With r²SCAN, we obtain for BaAl₄O₇ (Pmn2₁, #31) a refractive index for light polarized along the a axis of 1.664, a refractive index for light polarized along the b axis of 1.672 and a n (E ∥ c) of 1.674.
With r²SCAN, we obtain for Zn₂Ge₂As₃P (C2, #5) a refractive index for light polarized along the b axis of 3.523, a refractive index with the optical electric field at polar angle 10° from the z-axis and azimuthal angle 180° from the x-axis of 3.523 and a refractive index with the optical electric field at polar angle 80° from the z-axis and azimuthal angle 0° from the x-axis of 3.595.
Calculations on MgZn₂O₃ (Cc, #9) with r²SCAN yield a refractive index for light polarized along the b axis of 1.919, a refractive index with the optical electric field at polar angle 66° from the z-axis and azimuthal angle 0° from the x-axis of 1.919 and a refractive index with the optical electric field at polar angle 24° from the z-axis and azimuthal angle 180° from the x-axis of 1.928.
With r²SCAN, we obtain for WMo₂Se₆ (P3m1, #156) an ordinary refractive index of 3.867 and a n (E ∥ c) of 2.388.